Computed values

## Pt₄MgGa₅ (No. 8), +2% strain applied along the [001] axis
DFT (r2SCAN) results
volume: 16.6 Å³/atom